[hybrid DFT (HSE06)] oxygen vacancy near the a-SiO2/β-Ga2O3(-201) interface, 5.7 Å into the amorphous SiO2 from interface 1, at a site bonded to 2 Si, Fermi level at the VBM of β-Ga2O3, against O2 molecules (remark: one site in one model; not converged with the cell's size; not checked against measurements): formation energy (charge +2) = 1.81 eV